Calculated properties

At the HSE06 level, MgGa2Se2S2 (R-3m) shows a calculated band gap of 2.4 eV.
At the HSE06 level, SrAg3F6 (Cmmm) (remark: the magnetic order is undecided) shows a largest atomic moment of 0.57 μB, a magnetisation of 0.00 T and a lead of parallel spins over the best other order of 0.0 meV per magnetic atom.
According to r2SCAN, CaFe2As2 (I4/mmm) has a volume of 19 Å³ per atom.
At the r2SCAN level, the barium platinum hydride Ba2PtH6 (Cmce) shows a formation energy of -0.7 eV per atom.